Computed values

When a (110) film of LaAlGe (about 8 Å thick, with Ga for the outermost Al) is calculated with DFT-r2SCAN, the average DOS within approximately ±0.2 eV of the Fermi level is 0.444 states/eV per atom. When the (100) surface of CaPd2As2 [I4/mmm] (8.6 Å film) is calculated with DFT-r2SCAN, the average DOS within approximately ±0.2 eV of the Fermi level is 0.400 states/eV per atom. We ran DFT-PBE on the 211 MAX phase Ti2AlC (11-20) surface (7.7 Å film) and found that its average DOS within approximately ±0.2 eV of the Fermi level is 0.836 states/eV per atom. We ran DFT-PBE on the Ta2NbC3 (001) surface [I4/mmm] (20.0 Å film) and found that its average DOS within approximately ±0.2 eV of the Fermi level is 0.295 states/eV per atom. We ran DFT-PBE on the SnCSi6 (11-20) surface [R3m] (11.3 Å film) and found that its average DOS within approximately ±0.2 eV of the Fermi level is 0.277 states/eV per atom. When the Zr2AlC MAX phase (11-20) surface (8.2 Å film) is calculated with DFT-PBEsol, the average DOS within approximately ±0.2 eV of the Fermi level is 0.705 states/eV per atom. We ran DFT (LDA) on Al4N3P [P3m1] and found that its average DOS within approximately ±0.2 eV of the Fermi level is 0.074 states/eV per atom. We ran WC on the TiMoSi2 (100) surface [Pmn2_1] (5.9 Å film) and found that its average DOS within approximately ±0.2 eV of the Fermi level is 0.741 states/eV per atom.